| Formula | Case | Functional | Remark | Mean energy of the Ce f level in the conduction band (above the valence band edge) [eV] | Bottom of the Ce f level in the conduction band (above the valence band edge) [eV] | Top of the Ce f level in the conduction band (above the valence band edge) [eV] | Filling of the Ce f level in the conduction band [%] | Share on Ce of the Ce f level in the conduction band [%] |
|---|---|---|---|---|---|---|---|---|
| anatase TiO2 (I41/amd) with Ce on 1.56% of the Ti sites (4.6×10²⁰ cm⁻³) | periodic array of neutral dopants, at the undoped r2SCAN lattice, no spin-orbit coupling | TASK on r²SCAN geometries | not checked against measurements | 3.43 | 3.14 | 3.65 | 0.0 | 75 |